DFT results

| compound | system | method | remark | result |
|---|---|---|---|---|
| amorphous Al2O3 with 7.2 OH per nm² | reaction [C6H6N]* + GaMe3 → Me* + [C6H6N]GaMe2 (GaMe3 = trimethylgallium) at a full inhibitor layer of aniline (bound by aniline + OH* → C6H6N* + H2O; 4.5 per nm²), less one molecule per cell,, 1.11 nm² cell | rev-vdW-DF2//r2SCAN+rVV10 | not checked against measurements; an unconfirmed saddle; one patch of a glass that a learned potential made; the slab has a lower form | ETS relative to the separated reactants 0.48 eV; energy barrier with respect to the adsorbed state 1.25 eV |
| In-Ga-Zn oxide (amorphous, 1:4:1 metal atomic ratio) | O atom (bonded to 3 Ga and 1 Zn at 1.88 to 2.11 Å), melt-quench model no. 1, without defects | HSE06 on r2SCAN geometries | such values missed their lab check; a learned potential made the glass | ¹⁷O quadrupolar coupling constant C_Q -2.02 MHz |
| wurtzite AlN with Lu on 25% of the cation sites | stress-free, one quasi-random Al36Lu12N48 cell, single domain | r2SCAN | not checked against measurements | piezoelectric modulus e33 1.94 C/m2; piezoelectric modulus e31 -0.69 C/m2; piezoelectric modulus e15 -0.30 C/m2; thin-film piezoelectric stress constant e31,f (clamped) -1.60 C/m2 |
| H-covered Si(001)-2×1, with one C atom in the nearest like top site that isn't bonded to the site | reaction H* + H* → H2(g) (recombinative desorption) at neighbouring atoms of two dimers in one row (Si-H and Si-H), 2.36 nm² cell | ωB97M-V//r2SCAN+rVV10 | not checked against measurements | net reaction energy to the desorbed, separated products 2.68 eV; reaction energy ΔE before by-product desorption, products adsorbed 2.62 eV; energy of desorption of the gaseous product 0.06 eV |
| gaseous GaCl2(NEt2)⁺ | doublet, cation of: dichloro(diethylamido)gallium | ωB97X-D3(BJ) | - | zero-point vibrational energy (ZPVE) 3.826 eV |
| indium gallium oxide (amorphous, 1 In per 5 Ga) | Ga atom (bonded to 4 O at 1.80 to 1.89 Å), melt-quench model no. 2, without defects | r2SCAN with semicore states | such values missed their lab check; a learned potential made the glass | C_Q (e²qQ/h) of ⁷¹Ga -19.5 MHz |
| antipolar o-ZrO2 (Pbca) doped with 12.5 cat.% Al and with F on 6.25% of the anion sites | fully relaxed, single Zr28Al4O60F4 SQS | PBEsol | not checked against measurements; the polar phase is strongly distorted; a more distorted form of the stress-free polar phase is lower | relative energy with respect to the ferroelectric Pca2_1 phase 6.2 meV per formula unit |
| Rh–W pair (neutral atoms, isolated) | lowest electronic state found, relative to the separated-atom limit | scalar-relativistic PBE0 | not checked against measurements; lacks spin-orbit coupling, which matters here | interaction energy ΔE_int at 1.8 Å -0.822 eV; interaction energy ΔE_int at 2 Å -2.643 eV |